Formula; Case; Method; Remark; Result
Ta substituting for Ni at the Σ3 (112)[1-10] symmetric tilt grain boundary in CsCl-type NiAl; solute concentration per unit boundary area: 1.24 nm⁻²; r²SCAN; not checked against measurements; segregation energy at the most favorable site relative to the corresponding bulk NiAl site, negative if segregating -0.95 eV
amorphous InGaZnO4 of low density (4.75 g/cm³); "O atom (bonded to 1 In and 2 Zn; 3.30 Å from the defect) at an O vacancy (charge 0; the missing O was bonded to 3 In and 1 Ga; nearest metals In at 1.6 Å, In at 2.2 Å, In at 2.5 Å, Ga at 2.6 Å and Zn at 3.4 Å)"; r²SCAN; "such values missed their lab check; a learned potential made the glass"; "NQCC C_Q for ¹⁷O 4.95 MHz; asymmetry ηQ of the quadrupole coupling tensor 0.62"